First-principles data

CH3CH(CH3)NH2 adsorbed on Al-terminated θ-CuAl2(001) | optB88-vdW//rev-vdW-DF2 (remark: the same calculation in rev-vdW-DF2 missed its lab check on binding energies) | G$_{ads}$ (harmonic), 10 Pa, 200 °C 0.08 eV | G$_{ads}$ (harmonic), 10 Pa, 300 °C 0.33 eV | G$_{ads}$ (harmonic), 10 Pa, 400 °C 0.58 eV
the aqueous cleavage of the Al-O bond of Al(OH)F(H2O)-OAl(OH)2(H2O) (a cluster model of Al2O3) by F⁻, 3 further explicit waters, etchant at 1 mol/L, a path on which the metal first binds the new group | LC-ωPBE-D3(BJ)/SMD//B3LYP-D4 (remark: this method missed its lab check; the metal has fewer neighbors than in many solids, so may react far more easily than its film; the metal may hold too few waters; ωB97M-V's barriers on metals are below measured ones; forms with a further bridge, which can be much lower, were left out) | Δ‡G at 25 °C (greatest increase from the reactants or any preceding local minimum) 25.6 kJ mol⁻¹ | decadic logarithm of the Eyring–Polanyi rate per bond in s⁻¹ at 25 °C with etchant at 1 mol dm⁻³ 8.3
[RuF4(H2O)2] species in an aqueous medium, geometry: octahedral, multiplicity: 3 | ωB97M-V/SMD//B3LYP-D4 with no outer waters | lowest Ru–F bond order (Wiberg) 0.54 | highest Wiberg bond index (WBI) between Ru and F 0.61 | WBI for the Ru–O$_{water}$ bond 0.34
Pca2₁ ZrO$_2$ with 3.12% Sr on cation sites, compensated by vacancies on 1.56% of O sites, +3% biaxially strained (111) film, disorder represented by a single Zr$_{31}$SrO$_{63}$ SQS, concerted polarization flip, polar and spacer layers exchanging roles | r2SCAN+rVV10 | transition-state volume per cation 35.02 Å^3 | calculated energy gap (at the transition state) 4.16 eV
Al (No. 225), Ta_Al at the (111) intrinsic stacking fault | r2SCAN (VASP) (remark: this method missed its lab check; the reference site may not be converged; no larger than its uncertainty) | change in fault energy per 1% of sites, estimated for a dilute random solid solution -7.0 mJ/m²
BN (F-43m), vacancy of N, charge +2, spin 1/2, about Td symmetry, nucleus: B with 3 N at 1.49 Å, with the most spin, mean of 4 alike | HSE06 hybrid DFT (remark: in a test radical the isotropic part was over 25% off the all-electron value) | a$_{iso}$(¹¹B) 11.6 MHz | b(¹¹B) (A∥ = a + 2b) 9.68 MHz
O adatom on the Ru(0001) surface with an initial CO areal density of 3.9 nm⁻², in-plane cell area 1.02 nm² | rev-vdW-DF2 (remark: this method missed its lab check on clean surfaces) | formation energy relative to H$_2$O(g) and H$_2$(g) -0.54 eV | change in adsorption energy relative to the clean surface (positive = weaker binding) 0.09 eV
first saddle point along the Ta–O bond-breaking path for TaO(OH)$_2$-OTaO(OH)$_2$ (Ta$_2$O$_5$ cluster model) + F⁻ in water, 3 further explicit waters, etchant at 1 mol/L, a path on which the metal first binds the new group; at this point: Ta-F forms | B3LYP-D4/C-PCM | r(Ta–O_leaving) 1.930 angstrom | abs(ν$_{imag}$) 95 cm^-1 | d(Ta–F) of the forming bond 2.867 angstrom | ∠(incoming group···central atom–leaving group) 75 °
the reaction SiH3OC(CF3)(CHC(CF3)(O))* → SiH2OC(CF3)(CHC(CF3)(O))* + H* on Cu(111) | harmonic transition-state theory on RPBE//rev-vdW-DF2 (remark: it probably has a faster way to split) | log10 of the reverse rate constant in s⁻¹ at 300 °C, per site at unit coverages 1.3 | log10 of the reaction probability per incident gas molecule at 300 °C -19.5
tetragonal (P42/nmc) ZrO$_2$ co-doped with 3.12 at.% Mg and 6.25 at.% Nb (cation basis), fully relaxed Zr$_{29}$Nb$_2$MgO$_{64}$ supercell, one special quasi-random structure | HSE06 hybrid DFT (remark: the same calculation in r2SCAN+rVV10 missed its lab check) | mean static dielectric constant at fixed strain 56.8 | minimum principal static dielectric constant (clamped, constant strain) 18.8 | ε$_2$^S (static, ε$_1$^S ≤ ε$_2$^S ≤ ε$_3$^S, principal values) 73.0 | largest principal static ε$_r$ at constant strain 78.7
amorphous In-Ga-Zn oxide (In:Ga:Zn = 10:1:1), O atom (bonded to 4 In; 3.23 Å from the defect) at an O vacancy (charge 0; the missing O was bonded to 3 In; nearest metals In at 1.9 Å, In at 2.0 Å, In at 2.3 Å, In at 3.5 Å and In at 3.8 Å) | LAK on r2SCAN geometries (remark: such values missed their lab check; a learned potential made the glass; it may ionize in a larger cell) | C_Q (e²qQ/h) of ¹⁷O 1.65 MHz
Al(CH$_3$)Cl$_2$/W(110) adsorption system | RPBE//rev-vdW-DF2 (remark: the same calculation in rev-vdW-DF2 missed its lab check on binding energies; some starts fell apart, so it may be short-lived) | G$_{ads}$ (harmonic), 10 Pa, 200 °C -0.03 eV | G$_{ads}$ (harmonic), 10 Pa, 300 °C 0.23 eV | G$_{ads}$ (harmonic), 10 Pa, 400 °C 0.49 eV
Co (No. 225), unsupported (111) film with a thickness of 0.4 nm, made, [10$\bar{1}$] transport, 2 ML slab, 300 K | r2SCAN on rescaled PBEsol geometries (remark: not checked against measurements) | width-normalised ballistic conductance for a chemical potential shift of -0.2 eV 5.87 G₀/nm | width-normalised ballistic conductance for a chemical potential shift of -0.1 eV 5.73 G₀/nm | width-normalised ballistic conductance for a chemical potential shift of +0.1 eV 5.31 G₀/nm | width-normalised ballistic conductance for a chemical potential shift of +0.2 eV 5.42 G₀/nm
amorphous In-Ga-Zn oxide (In:Ga:Zn = 1:3:2), O atom (neighbours Ga at 1.83 Å (which has 3 O), Zn at 1.89 Å (4 O), Zn at 2.08 Å (4 O); 2.8 Å from the defect) at an O vacancy holding two H (charge 0; as two H on metals; the missing O was bonded to 2 Ga and 1 Zn; nearest metals Ga at 1.7 Å, Zn at 2.0 Å, Ga at 2.0 Å, Ga at 3.1 Å and In at 3.4 Å) | r2SCAN meta-GGA (remark: such values missed their lab check; a learned potential made the glass) | C_Q (e²qQ/h) of ¹⁷O 3.56 MHz | asymmetry parameter η of the electric field gradient tensor 0.40
amorphous Ga-Zn oxide (Ga:Zn = 2:1), H atom (neighbours Ga at 1.58 Å (which has 3 O), Ga at 1.86 Å (4 O); nearest O at 2.42 and 2.44 Å) at interstitial H (charge -1; as H on metal; nearest metals Ga at 1.6 Å, Ga at 1.9 Å, Ga at 2.6 Å, Zn at 2.7 Å and Zn at 3.2 Å) | HSE06 on r2SCAN geometries (remark: such values missed their lab check, which had only other elements; a learned potential made the glass; usually not the lowest form at this charge) | ²H QCC (C_Q) 0.087 MHz | asymmetry parameter η of the electric field gradient tensor 0.24
bixbyite In2O3 (Ia-3), Mn migration by the interstitial mechanism, path: the lowest for long-range travel, charge +3 | HSE06 hybrid DFT (remark: depends on the cell's size; a rival form or path lies close; the supercell may bias an open shell's anisotropy; not checked against measurements) | minimum ∂E$_m$/∂ε$_{biax}$ over orientations, (001) plane, tensile strain positive -65 meV/% | maximum ∂E$_m$/∂ε$_{biax}$ over orientations, (001) plane, tensile strain positive -48 meV/% | smallest signed change in migration barrier per unit tensile strain over all orientations, uniaxial stress along [110] -40 meV/% | largest (most positive) strain coefficient of the migration energy among orientations, under uniaxial tension along [110] 7 meV/%